Within RPA@r²SCAN, monoclinic ScGaAl2N4 [Cm] is found to have a formation energy of -1.33 eV/atom. Within AM05, tetragonal Mn4FePtNi4 [P4mm] ((001) plane strained biaxially by -0.8%) is found to have a magnetic moment of 1.99 μB/atom. triclinic CuAg3Si2Se6 [P1] (under 4 GPa) was studied in PBEsol, where its longest distance from Si to its first shell of neighbours equals 2.394 Å and its change in volume equals -9.392 %. tetragonal Zr2GeSb3 [P-4m2] was studied in TASK, where its density of states within about 0.2 eV of the Fermi level equals 0.298 states/eV per atom. tetragonal Ti3VFe4 [P4/mmm] was studied in AM05, where its density of states within about 0.2 eV of the Fermi level equals 0.841 states/eV per atom. Within vdW-DF-C09, hexagonal SrCd6Zn4 [P-6m2] is found to have a calculated band gap of 0.00 eV. Within HSEsol, Ta4Ru2NiPdSn4 [I-4] is found to have a calculated band gap of 0.85 eV. Within PBEsol, monoclinic Fe5Co3B8 [Cm] is found to have a volume of 7.7 Å³/atom.